A surface Zr atom (bonded to 6 O, and to N of the adsorbate; 1.0 Å below the adsorbate-free surface's top heavy atom; one of 3 alike) beside the adsorbed product of the step Hf(NEtMe)4 → Hf(NEtMe)3* + NEtMe* on clean m-ZrO2(-111) (areal coverage of 0.75 per square nanometer) was studied in HSE06 ΔSCF on r²SCAN+rVV10 geometries (remark: its lab check passed, but had no case like this; the product may have lower forms; less sure for a transition metal in a compound), where its Zr 3d5/2 relative binding energy (substrate line set to zero) equals -0.07 eV.